Calculated properties

Cu Σ5 (001) twist GB (fcc) with F, one solute atom per 0.64 nm² by DFT (r2SCAN) (remark: not checked against measurements) -> free surface segregation energy E<sub>seg</sub> (bulk Cu substitutional reference, as-cleaved solute site, exothermic negative) -2.22 eV